Simulation summary

compound, symmetry, system, theory, remark, γ_surf [J/m²]
Ca2Rh, Fm-3m, "(111) surface, 3.9 Å film", hybrid DFT (HSE06), doubtful: it includes the strain energy of another functional's geometry, 0.5
cubic VRh3, Pm-3m, "(111)-oriented surface, 6.5 Å thick film", hybrid DFT (HSE06), doubtful: it includes the strain energy of another functional's geometry, 2.6
orthorhombic MgCdZnTe3, Imm2, "(100)-oriented surface, 8.9 Å thick film", DFT-LDA, doubtful: it includes the strain energy of another functional's geometry, 0.4
Y5NiAu4, P4/mmm, "(101) surface, 13.8 Å film", PET-OMat-S (machine-learned potential), -, 1.0
tetragonal LaIrAl3, I4mm, "(100)-oriented surface, 10.7 Å thick film", LDA (VWN), doubtful: it includes the strain energy of another functional's geometry, 1.5
Pb4Se3Te, Imm2, "(100) surface, 15.5 Å film", rMS-RPBEl, doubtful: it includes the strain energy of another functional's geometry, 0.0
rhombohedral CaYSeS, R3m, "(11-20)-oriented surface, 7.9 Å thick film", MACE-MPA-0 (machine-learned potential), -, 0.8
rhombohedral Hf6SnC, R-3, "(11-20)-oriented surface, 4.2 Å thick film", DFT (r2SCAN), -, 2.0
hexagonal CoNi, P-6m2, "(11-20)-oriented surface, 7.3 Å thick film", PET-OMat-S (machine-learned potential), -, 2.5
ScZrGa4, Imm2, "(010) surface, 13.1 Å film", DFT (PBEsol), -, 1.7
monoclinic Mn4CuO8, C2/m, "(100)-oriented surface, 7.6 Å thick film", DFT (r2SCAN), doubtful: it includes the strain energy of another functional's geometry, 0.9
MnNi2Zn, I4/mmm, "(100) surface, 5.6 Å film", DFT (r2SCAN), doubtful: it includes the strain energy of another functional's geometry, 2.0
tetragonal Cr3Ru, P4/mmm, "(110)-oriented surface, 4.0 Å thick film", r²SCAN+rVV10, doubtful: it includes the strain energy of another functional's geometry, 3.7
HfZrMoZn, P4mm, "(110) surface, 11.9 Å film", r²SCAN-L, doubtful: it includes the strain energy of another functional's geometry, 1.9
rhombohedral SnHgS2, R-3m, "(11-20)-oriented surface, 3.6 Å thick film", DFT (PBEsol), -, 0.2
monoclinic Sc2Se3, P21/m, "(010)-oriented surface, 5.7 Å thick film", DFT (PBEsol), -, 0.8